DD-PBE0 on HSE06 geometries run on monoclinic HfO2 (space group P21/c), Nb on Hf's site next to Si on Hf's site, charge -1, spin 1, about C1 symmetry, nucleus: Nb with 7 O at 2.10 to 2.31 Å, part of the defect and with the most spin (remark: not checked against measurements) finished: ⁹³Nb quadrupolar coupling constant (CQ) = -59.3 MHz